| Formula | System | Theory | Remark | Result |
|---|---|---|---|---|
| gas-phase dissociative electron attachment e⁻ + MgH(NEt2) → Mg(NEt2) + H⁻ | - | ωB97M-V//ωB97X-D3(BJ) | not checked against measurements | thermochemical onset at 0 K 2.39 eV |
| zinc-blende GaP | P-on-Ga antisite defect, charge +1, spin 1/2, about C3v symmetry, nucleus: Ga with 4 P at 2.36 Å, 5.87 Å from the atom with the most spin, mean of 3 alike | PBEsol on HSE06 geometries | - | atomic spin population (Voronoi partitioning) 0.009 electrons |
| one Y atom on free-standing monolayer 1T-HfSe2 with two Se vacancies, one in each face and as close as they can be | - | r²SCAN+rVV10 | this method missed its lab check; the empty opening is metastable | Eb at the lowest-energy site, relative to the free atom (positive = bound) 4.51 eV; energy at the most stable site relative to bulk Y -0.17 eV; energy of the lowest-energy site referenced to the adatom on the pristine sheet -0.32 eV |
| α-cristobalite SiO2(101) with 4.9 single silanols per nm² | band of the rock of CH3 bonded to N (mixed with the antisymmetric deformation of CH3 bonded to N; Si-N stretch of N bonded to two C and Si; the highest in wavenumber of 4 such; one mode per cell) at the reacting site after the step O-SiMe3* + SiH(NMe2)3 → O-SiH(NMe2)2* + SiMe3(NMe2) (earlier: SiMe3(NMe2) binds at O-H and loses NMe2 as HNMe2), 1.6 nm² cell | PBEsol | not checked against measurements; the product may have lower forms; rough, from few k-points | absolute IR intensity A per cell (E ∥ surface, both directions summed) 69 km/mol |